Computed values

Crystal	Symmetry	Case	expt.	Theory	Remark	Surface energy [J/m2]
AlB2 (aluminium diboride)	P6/mmm	(11-20) face, film 4.5 angstroms in thickness	-	PET-OMat-S (machine-learned potential)	-	2.13
ZnTe (zinc telluride)	-	(110) face, film 8.6 angstroms in thickness	surface energy 0.56 J/m² ((110) face, fracture energy, fracture experiments)	SCAN	doubtful: it includes the strain energy of another functional's geometry	0.33
TiTaC2 (110) surface	P4/mmm	film 8.8 angstroms in thickness	-	PET-MAD-S 1.6 (machine-learned potential)	-	1.78
alpha-thorium disilicide (110) surface	-	film 7.2 angstroms in thickness	-	DFT (LDA)	doubtful: it includes the strain energy of another functional's geometry	1.22
LuIn3	Pm-3m	(111) surface, 5.2 Å film	-	DFT-r2SCAN	doubtful: it includes the strain energy of another functional's geometry	0.79
AlSb	F-43m	(110) surface, 6.5 Å film	-	LAK	-	0.70
L12 Fe3Pt (111) surface	Pm-3m	film 4.3 angstroms in thickness	-	DFT-PBE	-	1.90
SnPb2CGe2	I-4m2	(100) surface, 8.3 Å film	-	r2SCAN+SOC	doubtful: it includes the strain energy of another functional's geometry	0.66
lacunar spinel V4GaS8 (001) surface	F-43m	film 9.6 angstroms in thickness	-	DFT-r2SCAN	doubtful: it includes the strain energy of another functional's geometry	0.37
Cd2SeS	Pmn21	(100) surface, 6.4 Å film	-	AM05	-	0.40
rutile vanadium(IV) oxide (100) surface	-	film 11.3 angstroms in thickness	-	CHGNet 0.3.0 (machine-learned potential)	-	0.48
C40 NbSi2	P6422	(0001) surface, 8.8 Å film	-	RPBE	doubtful: it includes the strain energy of another functional's geometry	2.09